Computed values

Compound  Space group  Theory  Energy of formation [eV per atom]
Mg4Co4Ge4H  P-42m  r2SCAN  -0.13
magnesium ditantalate (MgTa2O6)  Pbcn  PBE0  -2.99
V2Co21B6  Fm-3m  r2SCAN  -0.17
ZnIn2SnP4  I-4  r2SCAN  -0.32